formula  symmetry  case  functional  result
lithium cerium oxide (Li8CeO6)  R-3  -  a photodiode's simulation (drift-diffusion, with HSE06's gap and AMSET on r2SCAN's bands)  PD bandwidth 0.00 GHz; efficiency-bandwidth product 0.00 GHz; saturation current density J_sat 0.71 A/cm²; QE at 248 nm 89 %
ZrGeTe4  Cmc2_1  wavelength: 620, thickness: 100, diameter: 5, bias: 1.2, gap: HSE06, bands: hse06  a photodiode's simulation (drift-diffusion, with HSE06's gap and carriers and r2SCAN+rVV10's spectrum)  PD bandwidth 100.55 GHz; QE at 620 nm 86 %; efficiency-bandwidth product 86.1012 GHz; saturation current density J_sat 109515 A/cm²
silicon monoselenide  P2_1/c  wavelength: 940, thickness: 600, diameter: 5, bias: 1.2, gap: HSE06, bands: hse06  a photodiode's simulation (drift-diffusion, with HSE06's gap and carriers and r2SCAN+rVV10's spectrum)  PD bandwidth 9.38 GHz; QE at 940 nm 21 %; efficiency-bandwidth product 1.97 GHz; saturation current density J_sat 2628.9 A/cm²
Na2CdGe2S6  Cc  -  a photodiode's simulation (drift-diffusion, with HSE06's gap and AMSET on r2SCAN's bands)  PD bandwidth 0.80 GHz; efficiency-bandwidth product 0.44 GHz; saturation current density J_sat 173.0 A/cm²; QE at 355 nm 55 %